Simulation summary

## B4P2AsSb (P-4m2, No. 115), As-site S (S(As)), 1 of 8 replaced
PBEsol+D3(BJ) results
remark: doubtful: it includes the strain energy of another functional's geometry
substitution energy: 0.62 eV

## RbAg2PS2Se2 (C2, No. 5), Ag-site Pb (Pb(Ag)), 1 of 8 replaced
LDA results
remark: doubtful: it includes the strain energy of another functional's geometry
substitution energy: 0.65 eV

## BaNb7O9 (P4/mmm, No. 123), Nb-site Na (Na(Nb)) (site 1 of 3), 1 of 14 replaced
OFR2 results
remark: doubtful: it includes the strain energy of another functional's geometry
substitution energy: 1.07 eV

## Sc2RuZn2 (I4/mmm, No. 139), Zn-site In (In(Zn)), 1 of 10 replaced
r2SCAN results
substitution energy: 0.22 eV

## Ag3VTe4 (P-43m), As substituting for Te, 1 in 16
PET-MAD-S 1.6+D3(BJ) (machine-learned potential) results
substitution energy: 0.68 eV

## ilmenite ZnSnO3, Zn-site Ca (Ca(Zn)), 1 of 8 replaced
r²SCAN-L results
remark: doubtful: it includes the strain energy of another functional's geometry
substitution energy: -3.48 eV

## Sc2Ga2AlN5 (R3m, No. 160), Sc-site Ti (Ti(Sc)) (site 2 of 2), 1 of 8 replaced
PBEsol results
substitution energy: 0.94 eV

## YAlCO (P63mc, No. 186), C-site Si (Si(C)), 1 of 8 replaced
PBEsol results
substitution energy: 1.36 eV

## CdZnSSe (P-4m2, No. 115), S-site P (P(S)), 1 of 8 replaced
HSE06 results
remark: doubtful: it includes the strain energy of another functional's geometry
substitution energy: 2.76 eV

## Y5ZrN6 (C2/m), B substituting for N (site 1 of 2), 1 in 18
SevenNet-0 (machine-learned potential) results
substitution energy: 3.71 eV

## Ba5Bi2P (P-1), Se substituting for P, 1 in 4
PET-OMAD-S (machine-learned potential) results
substitution energy: -1.20 eV

## Ca2Zn3InGa4 (C222, No. 21), Ca-site Zr (Zr(Ca)), 1 of 6 replaced
HSE06 results
remark: doubtful: it includes the strain energy of another functional's geometry
substitution energy: 0.99 eV

## Sr4CaB3N6 (Im-3m, No. 229), N-site P (P(N)), 1 of 12 replaced
HSE06 results
remark: doubtful: it includes the strain energy of another functional's geometry
substitution energy: 1.59 eV

## Cd2Zn4S3Se3 (Pm, No. 6), Zn-site Hg (Hg(Zn)) (site 1 of 4), 1 of 8 replaced
LDA results
remark: doubtful: it includes the strain energy of another functional's geometry
substitution energy: 0.94 eV

## BaSrSnO4 (Cmcm, No. 63), Sr-site Na (Na(Sr)), 1 of 6 replaced
PET-OMat-S (machine-learned potential) results
substitution energy: 3.43 eV

## Ir (I4/mmm, No. 139), substitutional Sc (Sc(Ir)), 1 of 36 replaced
PBEsol results
substitution energy: -2.18 eV

## PtS (P42/mmc), Lu substituting for Pt, 1 in 16
r²SCAN-L results
remark: doubtful: it includes the strain energy of another functional's geometry
substitution energy: -2.72 eV

## Sr3Ag3Zn8 (C2/m, No. 12), Zn-site Ga (Ga(Zn)) (5-fold site), 1 of 16 replaced
PBEsol results
substitution energy: -0.40 eV

## Ti2NAs (P63/mmc, No. 194), Ti-site Bi (Bi(Ti)), 1 of 16 replaced
r²SCAN+rVV10+SOC results
substitution energy: 7.55 eV

## CsB3H3 (Fm-3m, No. 225), B-site Al (Al(B)), 1 of 24 replaced
TM results
remark: doubtful: it includes the strain energy of another functional's geometry
substitution energy: 2.13 eV

## IrBi3O7 (Cmcm), S substituting for O (site 2 of 4), 1 in 28
SevenNet-l3i5 (machine-learned potential) results
substitution energy: 2.50 eV

## Sc4As3S (Cmmm, No. 65), Sc-site vanadium (next to 4 As and 2 S), 1 of 16 replaced
SevenNet-0 (machine-learned potential) results
substitution energy: 2.78 eV

## Li8Rh4AlGa3 (P-43m, No. 215), Ga-site Hg (Hg(Ga)), 1 of 6 replaced
SCAN results
remark: doubtful: it includes the strain energy of another functional's geometry
substitution energy: 1.05 eV

## orthorhombic SrSnO3 (Pnma, No. 62), Sr-site K (K(Sr)), 1 of 8 replaced
BLYP results
remark: doubtful: it includes the strain energy of another functional's geometry
substitution energy: 4.87 eV

## CsCl-type RuSi (Pm-3m, No. 221), Si-site Au (Au(Si)), 1 of 16 replaced
r2SCAN results
remark: doubtful
substitution energy: 2.85 eV

## SbTe (P-3m1, No. 164), Sb-site Ta (Ta(Sb)) (site 1 of 3), 1 of 18 replaced
r²SCAN+rVV10 results
substitution energy: 0.39 eV

## Rh2Ni2AsP (P4mm, No. 99), Rh-site Pt (Pt(Rh)) (next to 1 P), 1 of 8 replaced
rVV10 results
substitution energy: 0.74 eV

## CaAl4 (I4/mmm), Sc substituting for Ca, 1 in 9
BEEF-vdW results
substitution energy: 0.80 eV

## Th3P4-type Hf3N4, Hf-site Ir (Ir(Hf)), 1 of 12 replaced
rev-vdW-DF2 results
remark: doubtful: it includes the strain energy of another functional's geometry
substitution energy: 7.51 eV

## SrCaMnSe3 (Cmcm, No. 63), Mn-site Ag (Ag(Mn)), 1 of 6 replaced
PET-OMat-S (machine-learned potential) results
remark: not the ground state
substitution energy: 0.38 eV

## SrLaFeSnO6 (Pc), Mn substituting for Fe, 1 in 4
r²SCAN+rVV10 results
remark: not the ground state; doubtful: it includes the strain energy of another functional's geometry
substitution energy: -0.97 eV

## cubic ZrV2O7 (Pa-3, No. 205), Zr-site Pt (Pt(Zr)), 1 of 4 replaced
HSE06 results
substitution energy: 10.23 eV